polar Pca2₁ ZrO2 with anion-site C at 3.12% and charge-compensating O vacancies at 3.12% of the O sites (stress-free, Zr32C2O60 cell) was studied in r²SCAN+rVV10, where its mean Born effective charge of Zr equals 5.31 e, its mean Born effective charge of O equals -2.72 e and its mean Born effective charge of C equals -3.52 e.